First-principles data

crystal	symmetry	system	functional	remark	result
Ge6SiC	#6	-	optB86b-vdW	doubtful: it includes the strain energy of another functional's geometry	formation enthalpy 0.32 eV/atom
PbCl4	#121	-	HSE06+D3	-	calculated minimum direct band gap 3.506 eV
Mg3ZnSi4O12	#5	-	DFT-PBEsol	-	isotropic aggregate VS 3.458 km/s; θD from the mean sound velocity 480.4 K
PdPtNi2	#123	-	DFT-PBEsol	-	formation enthalpy -0.02 eV/atom
Ru2CoAl3	#164	-	DFT (LDA)	-	formation enthalpy -0.65 eV/atom
Pd7Zn	Fm-3m	-	MS2	-	formation enthalpy -0.17 eV/atom
NbO-type WN	-	+2% biaxial strain parallel to (001), zero out-of-plane strain	DFT-HSE06	-	calculated VBM–CBM gap 0.00 eV
BiSb3O8	#5	+3% isotropic strain within the (001) plane	DFT-PBEsol	without LO-TO splitting	maximum zone-center phonon frequency (no LO-TO splitting) 718 cm^-1
YPdZnGe2	I-4m2	on the lattice of YPdZnSi2	DFT-PBEsol	-	ab-plane electron-phonon resistivity at 300 K 13.54 uOhm cm; 300 K lattice-scattering resistivity along c 17.14 uOhm cm; electron-phonon coupling strength λ 0.233; electronic mean free path at T = 300 K 15.06 nm
KMgRhH6	#216	-	DFT-r2SCAN	-	me* 0.54 m_0
InGa5Se5S	Cm	at 4 GPa	rVV10	without LO-TO splitting	maximum zone-center phonon frequency (no LO-TO splitting) 323 cm^-1
Ba4Au2AsP	P2/m	-	DFT-PBEsol	-	lowest zone-center optical phonon frequency (negative if imaginary) 21.91 cm^-1; mean κ_lat (T = 300 K) 1.105 W/mK; mean phonon thermal conductivity κph at 300 K, excluding phonon-isotope scattering 1.106 W/mK